ordered LuTe₀.₅S₀.₅ (space group R3m, No. 160), constrained to the Sc₂TeS lattice; r2SCAN (remark: without LO-TO splitting); top zone-centre optical mode 347 cm^-1